Simulation summary

* weberite (Na2MgAlF7), neutral fluorine vacancy (V(F)) (next to 1 Al), 44 atoms/cell: r2SCAN+D4 total spin moment m_s of the cell 1 Bohr magnetons, largest on-site spin moment 0.047 Bohr magnetons
* cubic perovskite BaZrO3, iridium on the zirconium site (Ir(Zr)), 1 of 8 replaced: r2SCAN+rVV10 total spin moment m_s of the cell 1 Bohr magnetons, largest on-site spin moment 0.527 Bohr magnetons
* La2 O5 Si1 (P21/c), bismuth on the silicon site (Bi(Si)), 1 of 4 replaced: PBEsol total spin moment m_s of the cell 1 Bohr magnetons, largest on-site spin moment 0.361 Bohr magnetons
* wurtzite-derived ZnSiN2, ruthenium on the zinc site (Ru(Zn)), 25% Ru substitution: PBEsol (remark: doubtful: the moment doesn't fit the electron count, so bands are partly filled on this k-mesh) total spin moment m_s of the cell 1.745 Bohr magnetons, largest on-site spin moment 0.986 Bohr magnetons
* Mg1 O8 Pt3 (R-3m), neutral copper interstitial defect (Cu(i)), 48 atoms/cell: optPBE-vdW (remark: doubtful) total spin moment m_s of the cell 0.075 Bohr magnetons, largest on-site spin moment 0.004 Bohr magnetons
* InCrS3, neutral S vacancy (next to 1 Cr and 2 In) in a sheet, 20-atom cell: r2SCAN total spin moment m_s of the cell 12 Bohr magnetons, largest on-site spin moment 2.946 Bohr magnetons
* Mg8SiGe3 (Pm-3m), neutral Ge interstitial, 24-atom cell: PBEsol (remark: doubtful: the moment doesn't fit the electron count, so bands are partly filled on this k-mesh) total spin moment m_s of the cell 0.825 Bohr magnetons, largest on-site spin moment 0.035 Bohr magnetons
* As2 O8 Sc1 Y1 (I-4m2), neutral hydrogen interstitial defect (H(i)), 36 atoms/cell: HLE17 total spin moment m_s of the cell 1 Bohr magnetons, largest on-site spin moment 0.245 Bohr magnetons